First-principles data

compound	symmetry	case	theory	result
3R-molybdenum disulfide	R3m, rhombohedral	Rh on the Mo site, 14.3% Rh substitution	r²SCAN+D3(BJ)	calculated energy gap between occupied and unoccupied states 0.000 eV
HgPbO3	R-3	-	HSE	calculated energy gap between occupied and unoccupied states 0.087 eV
AlBa	R-3m, rhombohedral	-	vdW-DF3-opt1	calculated energy gap between occupied and unoccupied states 0.000 eV
Ca3OSi	Imma, orthorhombic	Na on the Ca site (11-fold site), 1 out of 18	vdW-DF3-opt1	calculated energy gap between occupied and unoccupied states 0.000 eV
Ga4O7Sr	Pmn21, orthorhombic	neutral Ga vacancy (site 1 of 2), simulation box of 48 atoms	PBEsol0	calculated energy gap between occupied and unoccupied states 3.381 eV; M_tot per cell 1 μ_B; maximum local spin moment 0.780 μ_B
HgMgTlY	F-43m, cubic	neutral Mg vacancy, simulation box of 32 atoms	r²SCAN	calculated energy gap between occupied and unoccupied states 0.000 eV
C4Mg7Pd	Amm2, orthorhombic	dopant pair: middle	GGA-PBEsol	calculated energy gap between occupied and unoccupied states 0.000 eV; calculated width of the largest electronic gap close to E_F 0.376 eV
GeLiLuPd	F-43m, cubic	neutral Pd vacancy, simulation box of 32 atoms	SOGGA	calculated energy gap between occupied and unoccupied states 0.116 eV